Computed values

* SiF2 on the Ni/Si-terminated (111) surface of NiSi: rev-vdW-DF2 (remark: some starts fell apart, so it may be short-lived) shortest bond between an Si atom of the adsorbate and an Si atom of the surface 2.37 angstrom, F-Si bond length of the adsorbed species 1.61 angstrom
* SiCH3/t-WSi2(112) (Si-terminated): rev-vdW-DF2 shortest bond between an Si atom of the adsorbate and an Si atom of the surface 2.29 angstrom, nearest surface W distance from adsorbate Si 2.53 angstrom, C-H bond length of the adsorbed species 1.10 angstrom, C-Si bond length of the adsorbed species 1.88 angstrom
* SiHBr2/t-MoSi2(112) (Si-terminated): rev-vdW-DF2 shortest bond between an Si atom of the adsorbate and an Si atom of the surface 2.34 angstrom, Br-Si bond length of the adsorbed species 2.25 angstrom, Si-H bond length of the adsorbed species 1.49 angstrom
* SiH2 adsorbed on Si-terminated ZrSi2(021) (axes c < a < b): rev-vdW-DF2 shortest bond between an Si atom of the adsorbate and an Si atom of the surface 2.32 angstrom, nearest surface Zr distance from adsorbate Si 2.86 angstrom, nearest surface Zr distance from adsorbate H 2.10 angstrom, longest Si–H bond in the adsorbed species 1.61 angstrom
* SiCl2 adsorbed on Si-terminated C54 TiSi2(111) with 17.6 × 10¹⁴ atoms/cm² of predeposited Si, surface cell area 1.36 nm²: rev-vdW-DF2 (remark: the surface itself rearranges; the layer rearranges into a lower form than its reference; the layer has a lower arrangement that the search missed; the search may have missed a lower arrangement of the layer) shortest bond between an Si atom of the adsorbate and an Si atom of the surface 2.39 angstrom, Cl-Si bond length of the adsorbed species 2.09 angstrom
* SiBr adsorbed on Si-terminated HfSi(210) (axes b < c < a): rev-vdW-DF2 (remark: some starts fell apart, so it may be short-lived) shortest bond between an Si atom of the adsorbate and an Si atom of the surface 2.38 angstrom, nearest surface Hf distance from adsorbate Si 2.71 angstrom, nearest surface Hf distance from adsorbate Br 2.66 angstrom, Si-Br bond length of the adsorbed species 2.50 angstrom
* SiHCH3* on Si-terminated Mo3Si(110): rev-vdW-DF2 (remark: some starts fell apart, so it may be short-lived) shortest bond between an Si atom of the adsorbate and an Si atom of the surface 2.38 angstrom, nearest surface Mo distance from adsorbate Si 2.46 angstrom, nearest surface Mo distance from adsorbate H 1.82 angstrom, C-H bond length of the adsorbed species 1.10 angstrom, C-Si bond length of the adsorbed species 1.88 angstrom, Si-H bond length of the adsorbed species 1.72 angstrom
* SiHCH3/TiSi(210) adsorption system (Si-terminated surface, crystal axes chosen so that b < c < a): rev-vdW-DF2 shortest bond between an Si atom of the adsorbate and an Si atom of the surface 2.37 angstrom, nearest surface Ti distance from adsorbate Si 2.50 angstrom, nearest surface Ti distance from adsorbate H 1.91 angstrom, C-H bond length of the adsorbed species 1.10 angstrom, C-Si bond length of the adsorbed species 1.89 angstrom, Si-H bond length of the adsorbed species 1.61 angstrom
* SiClI adsorbed on Si-terminated TaSi2(10-12): rev-vdW-DF2 (remark: some starts fell apart, so it may be short-lived) shortest bond between an Si atom of the adsorbate and an Si atom of the surface 2.41 angstrom, nearest surface Ta distance from adsorbate Si 2.52 angstrom, nearest surface Ta distance from adsorbate I 3.02 angstrom, Cl-Si bond length of the adsorbed species 2.08 angstrom, Si-I bond length of the adsorbed species 2.65 angstrom
* SiH2F* on Si-terminated NbSi2(10-12): rev-vdW-DF2 shortest bond between an Si atom of the adsorbate and an Si atom of the surface 2.33 angstrom, nearest surface Nb distance from adsorbate Si 2.80 angstrom, nearest surface Nb distance from adsorbate H 2.00 angstrom, F-Si bond length of the adsorbed species 1.62 angstrom, longest Si–H bond in the adsorbed species 1.59 angstrom
* SiH* on Co/Si-terminated CoSi(100) with Si* preadsorbed at 12.8 nm⁻², surface cell area 1.17 nm²: rev-vdW-DF2 (remark: the surface itself rearranges; the layer rearranges into a higher form than its reference, and a lower one may exist) shortest bond between an Si atom of the adsorbate and an Si atom of the surface 2.35 angstrom, Si-H bond length of the adsorbed species 1.50 angstrom
* cyclo-[C(CH2CH3)(SiI)CHCHCHCH] on Si-terminated NiSi2(111): rev-vdW-DF2 shortest bond between an Si atom of the adsorbate and an Si atom of the surface 2.40 angstrom, nearest surface Ni distance from adsorbate Si 2.40 angstrom, nearest surface Si distance from adsorbate C 1.97 angstrom, r_max(C–C), adsorbate-internal bonds 1.59 angstrom, C-Si bond length of the adsorbed species 1.96 angstrom, Si-I bond length of the adsorbed species 2.56 angstrom
* SiH2 adsorbed on Sc/Si-terminated ScSi(010) (axes c < a < b): rev-vdW-DF2 (remark: the program warned about an electronic state) shortest bond between an Si atom of the adsorbate and an Si atom of the surface 2.37 angstrom, nearest surface Sc distance from adsorbate Si 2.96 angstrom, nearest surface Sc distance from adsorbate H 2.08 angstrom, longest Si–H bond in the adsorbed species 1.85 angstrom
* atomic Si adsorbed on Si-terminated Mo5Si3(110): rev-vdW-DF2 shortest bond between an Si atom of the adsorbate and an Si atom of the surface 2.43 angstrom, nearest surface Mo distance from adsorbate Si 3.02 angstrom
* SiH2F adsorbed on Si-terminated PtSi(011) (axes b < a < c): rev-vdW-DF2 shortest bond between an Si atom of the adsorbate and an Si atom of the surface 2.35 angstrom, F-Si bond length of the adsorbed species 1.62 angstrom, Si-H bond length of the adsorbed species 1.49 angstrom